DFT results

When RuIrSi2 (P4/mmm, No. 123) is calculated with r²SCAN+SOC (remark: doubtful: it includes the strain energy of another functional's geometry), the formation energy is -0.42 eV/atom.
When ZnO (F-43m) is calculated with DFT (PBEsol), the formation energy is -1.46 eV/atom. Experimentally, ZnO (P63mc) has a formation enthalpy of -348.28 kJ/mol (298.15 K).
We ran DFT (PBEsol) on a sheet of ordered PtSe1.25S0.75 and found that its formation energy is -0.38 eV/atom.
We ran DFT-LDA on CrGaS2Br2 (Pmm2, No. 25) (remark: doubtful: it includes the strain energy of another functional's geometry) and found that its formation energy is -0.92 eV/atom.
When Ga6Al2In4As3Sb9 (Cm, No. 8) is calculated with r2SCAN meta-GGA, the formation energy is -0.28 eV/atom.
When ordered Ta0.75Nb0.25P (C2, No. 5) is calculated with r2SCAN meta-GGA, the formation energy is -1.04 eV/atom.
When MgSn2GeO4 (Pm, No. 6) is calculated with DFT-LDA (remark: doubtful: it includes the strain energy of another functional's geometry), the formation energy is -1.77 eV/atom.
When a sheet of 1T-TaS2 (P-3m1, No. 164) (1 ML) is calculated with PBE+D3(BJ), the formation energy is -1.05 eV/atom.
We ran DFT-LDA on RuCoNiSi6 (Imm2) (remark: doubtful: it includes the strain energy of another functional's geometry) and found that its formation energy is -0.45 eV/atom.
When Pt3TeSe3S2 (R3, No. 146) is calculated with r2SCAN meta-GGA (remark: doubtful: it includes the strain energy of another functional's geometry), the formation energy is -0.41 eV/atom.
When WSiC2 (P3m1, No. 156) is calculated with DFT-LDA (remark: doubtful: it includes the strain energy of another functional's geometry), the formation energy is 0.30 eV/atom.
When ZrCuSi2 (P4/nmm, No. 129) is calculated with PET-MAD-S 1.6 (machine-learned potential), the formation energy is -0.55 eV/atom.
We ran DFT (PBEsol) on Sc2Si3N4O3 (P-421m, No. 113) and found that its formation energy is -2.07 eV/atom.
When a sheet of BiSbSeTe2 (C2/m, No. 12) (1 ML) is calculated with PBE+D3(BJ), the formation energy is -0.16 eV/atom.
When Al4AsSb3 (P-43m) is calculated with DFT (PBEsol), the formation energy is -0.18 eV/atom.
When Ta2S5 (C2/m, No. 12) is calculated with MACE-MPA-0 (machine-learned potential) (remark: doubtful: it includes the strain energy of another functional's geometry), the formation energy is -0.79 eV/atom.
We ran DFT (PBE) on Nb3S2O2 (Pm) and found that its formation energy is -1.50 eV/atom.
When Ta2NbC3 (Immm, No. 71) is calculated with PET-OMAD-S (machine-learned potential), the formation energy is -0.67 eV/atom.
When Sb2NbAsO10 (Amm2) is calculated with DFT-LDA, the formation energy is -1.62 eV/atom.
When TiNbGe4 (Amm2, No. 38) is calculated with PET-OMat-S (machine-learned potential), the formation energy is -0.31 eV/atom.
We ran DFT (PBEsol) on Si5C4Ge (Cm) and found that its formation energy is 0.00 eV/atom.
When Ru3Rh2Al5 (C2/m, No. 12) is calculated with DFT (PBEsol), the formation energy is -0.83 eV/atom.
We ran SevenNet-0 (machine-learned potential) on ordered Hf0.5Zr0.5Mn2 (P63mc, No. 186) and found that its formation energy is -0.24 eV/atom.
When ordered W0.5Mo0.5N (P63/mmc, No. 194) is calculated with DFT (PBEsol), the formation energy is -0.57 eV/atom.